First-principles data

| Compound | Case | Method | Remark | Energy required for desorption of the etch product [eV] |
|---|---|---|---|---|
| fluorinated monoclinic ZrO2(-111), with 18.0 F per nm² | reaction Zr(TMEDA)* + 4 F* → Zr vacancy + ZrF4(TMEDA)(g) (TMEDA = tetramethylethylenediamine) at a top Zr atom (originally bonded to 6 F; already out on the surface, 6.4 Å from its lattice site), in a rebuilt form of the surface, 1.33 nm² cell | RPBE//r²SCAN+rVV10 | not checked against measurements; the surface has many rebuilt forms, and lower ones may exist; the surface is metastable, as it has a lower form | -0.34 |